Computed values

hybrid DFT (HSE06) predicts that monoclinic MgVF6 [C2/m] (+2% biaxial strain parallel to (100)) has a volume of 14.6 Å³ per atom.
DFT (r2SCAN) gives tetragonal EuCuSH [P4/nmm] a largest spin moment on one atom of 6.525 μB.